DFT results

L11 CuPt, +3% uniaxial strain along [0001] | DFT-PBEsol | average lateral strain -0.738 %
Al₂GaP₂Sb (#156), +2% uniaxial strain along [0001] | DFT-PBEsol | average lateral strain -0.392 %
ordered Sn₀.₅Si₀.₅O₂ (#82), -2.4% uniaxial strain along [001] | DFT (r2SCAN) | average lateral strain 0.914 %
B2PSb (R3m), -1.5% uniaxial strain along [0001] | DFT-PBEsol | average lateral strain 0.201 %